Computed values

Calculations on monoclinic Rb2Ca2TeO6 (space group C2/m, #12) with AMSET (r2SCAN's bands fitted to HSE06's, with spin-orbit coupling) yield a hole mobility at p = 10¹⁹ cm⁻³ and 300 K (AMSET) of 1 cm² V⁻¹ s⁻¹, an inverse hole lifetime due to polar phonons in the impurity-free crystal at 300 K of 461.5 per ps and a polar optical phonon (POP) fraction of intrinsic hole scattering at 300 K of 95 %.